{"compound": "LaZn2PN4", "space_group": "I-42m, tetragonal", "method": "r2SCAN", "E_form [eV per atom]": -0.87}
{"compound": "Na2SrP4O12", "space_group": "P4/nbm", "method": "r2SCAN", "E_form [eV per atom]": -2.57}
{"compound": "Sc2TeO6", "space_group": "P321, trigonal", "method": "r2SCAN", "E_form [eV per atom]": -2.70}
{"compound": "Ca3Ge3Mo2O12", "space_group": "Ia-3d, cubic", "method": "r2SCAN+U", "E_form [eV per atom]": -2.51}
{"compound": "GaZr3N2 (gallium zirconium nitride)", "space_group": "P63/mmc, hexagonal", "method": "r2SCAN", "E_form [eV per atom]": -1.48}
{"compound": "Ag3Hf2F14", "space_group": "P-1", "method": "r2SCAN", "E_form [eV per atom]": -2.75}
{"compound": "Cu2HgSnSe2S2", "space_group": "Fmm2, orthorhombic", "method": "r2SCAN", "E_form [eV per atom]": -0.35}
{"compound": "AgRu(PO4)2", "space_group": "C2/m, monoclinic", "method": "r2SCAN", "E_form [eV per atom]": -1.68}
{"compound": "Sr6Co(CN2)2N3", "space_group": "P21212, orthorhombic", "method": "r2SCAN", "E_form [eV per atom]": -0.86}
{"compound": "Rb3GaO3 (rubidium gallium oxide)", "space_group": "C2/m, monoclinic", "method": "r2SCAN", "E_form [eV per atom]": -1.72}
{"compound": "rutile PtO2", "space_group": "P42/mnm", "method": "r2SCAN", "E_form [eV per atom]": -0.59, "experiment": "PtO2 (phase not stated): formation enthalpy -134 kJ/mol (298 K)"}
{"compound": "TlScS2 (thallium scandium sulfide)", "space_group": "P63/mmc, hexagonal", "method": "r2SCAN", "E_form [eV per atom]": -1.59}